SnSi9 (Cm), neutral Si vacancy (site 3 of 9), 30-atom cell by r2SCAN -> mean outward shift of the defect site's first shell of neighbours -0.581 Å, largest shift of a host atom 2.177 Å
Ti3IrSi4 (Pm), neutral titanium vacancy (V_Ti) (site 2 of 3), 32-atom cell by PBEsol -> density of states within about 0.4 eV of the Fermi level 0.515 states/eV per atom
Al7P3As2Sb2 (R3m), neutral arsenic vacancy (V_As) (site 2 of 2), 56-atom cell, from the pure elements by r2SCAN (remark: doubtful) -> formation energy 4.41 eV
orthorhombic SrH2 (0 0 1), 10.8 Å film by PBEsol -> electron affinity 1.39 eV
Au2InSnSb2 (R3m) by PBE -> formation energy -0.07 eV per atom
GaAl5N6 (Cm), Ge substituting for Al (site 2 of 5), 1 in 10 by LAK (remark: doubtful: it includes the strain energy of another functional's geometry) -> substitution energy 5.39 eV
AuPdSn2 (P-3m1), (11-20) surface, 4.2 Å film by PBEsol (remark: doubtful: it includes the strain energy of another functional's geometry) -> surface energy 0.83 J/m²
CdO (1 1 0) (F-43m), 7.1 Å film by HSE06 -> calculated smallest direct gap 1.741 eV [lab value: bulk CdO (rock salt, Fm-3m): smallest direct gap = 2.3 eV]